crystal, theory, result
W(110) on a WSi2(101) substrate, r2SCAN+rVV10, "work of separation W_sep 4.57 J/m²; effective work of adhesion min(W_sep, 2γ_metal) 4.57 J/m²; contact angle θ 80 deg; metal–substrate distance 1.86 angstrom"
P2/c ZnWO4(010) on I-42d ZnCN2(110), r2SCAN+rVV10, work of separation W_sep 0.63 J/m²; shortest film–substrate distance 2.00 angstrom; interfacial dipole energy -0.80 eV